According to r2SCAN on HSE06 geometries, O_{P} in InP (spin-1/2 center with charge 0 and near-Td symmetry) has a sum of In atomic spin populations of 0.47 electrons, a sum of O atomic spin populations of 0.09 electrons and a sum of P atomic spin populations of 0.44 electrons.
At the PBEsol on HSE06 geometries level, Ni_{In} in cubic In2O3 (charge 0, spin 1/2, on the In site with 6 O at a mean 2.18 Å, about Ci symmetry) shows a sum of In atomic spin populations of 0.02 electrons, a sum of Ni atomic spin populations of 0.73 electrons and a sum of O atomic spin populations of 0.24 electrons.
At the HSE06 level, a V_{Si}-In_{Si} pair in Si (spin-1/2 defect with charge -2, near-C_2h configuration) shows a sum of In atomic spin populations of -0.01 electrons and a sum of Si atomic spin populations of 1.01 electrons.